acac-release step SiH$_3$OC(CH$_3$)(CHC(CH$_3$)(O))* ⟶ acac* + SiH$_3$* at the Mo(111) surface, acac: acetylacetonate by harmonic transition-state theory on r2SCAN+rVV10//rev-vdW-DF2 (remark: the same calculation in rev-vdW-DF2 missed its lab check on barriers; it probably has a faster way to split; only an estimate, as no saddle converged) → log10 of the backward rate constant in s⁻¹ (300 °C, per site at unit coverages) -5.1, log10 of the reaction probability per collision from the gas (300 °C) 0.0
a-GaZnO (Ga:Zn = 1:2), O atom (neighbours Zn at 1.95 Å (which has 4 O), Zn at 1.97 Å (5 O), Zn at 1.98 Å (4 O); H at 2.20 Å; 2.2 Å from the defect) with the most spin in its sphere at interstitial H (charge 0; as H on metal; nearest metals Zn at 1.6 Å, Zn at 1.7 Å, Ga at 2.6 Å, Zn at 2.7 Å and Zn at 2.9 Å) by LAK on r2SCAN geometries (remark: a learned potential made the glass; the structure isn't a minimum in HSE06; this form is never the stable one in HSE06) → net s spin on the atom (in its PAW sphere) 0.006 electrons, net p spin on the atom (in its PAW sphere) 0.186 electrons